Calculated properties

rev-vdW-DF2 gives gaseous Al(C14H28NSi3)(Et)2 (C14H28NSi3 has SMILES C[Si](C)(C)[C-]([Si](C)(C)C)[Si](C)(C)c1ccccn1) (from the crystal with space group P-1, 2 formula units per primitive cell) a magnitude of the molecular dipole of 5.50 D, an average Al–N bond length of 2.025 angstrom and an average Al–C bond length of 2.019 angstrom. r2SCAN-D4/SMD//B3LYP-D4 gives Ge-Ge bond oxidation by HO₂⁻ in water (Ge cluster model Ge(GeH₃)₃-GeH₃) (3 further explicit waters, etchant at 1 mol/L, multistep oxidation) (remark: this method missed its lab check) a ΔG_RC relative to isolated reactants (T = 25 °C) of 16.8 kJ/mol, a free energy of the bond-cleaved intermediate (no replacement group bound) with respect to the isolated reactants at 25 °C of 67.6 kJ/mol, a Gibbs energy of the second transition state relative to the separated reactants (Ge-O forms and O-O breaks, 25 °C) of 79.3 kJ/mol and a Gibbs energy ΔG of the post-reactive complex relative to the reactants at infinite separation (25 °C) of -310.2 kJ/mol.